DFT results

| formula | symmetry | theory | result |
|---|---|---|---|
| Ca-La-Mg compound CaLaMg2 | P4/mmm, #123 | r²SCAN | theoretical density 2.98 g cm⁻³; energy relative to the most stable decomposition products 28 meV atom⁻¹; E_coh 2.45 eV per atom; total density of states (TDOS) at EF 0.92 per eV per atom |
| KC4N3 | P-1, #2 | r²SCAN | theoretical density 1.50 g cm⁻³; energy relative to the most stable decomposition products 278 meV atom⁻¹; E_coh 5.62 eV per atom |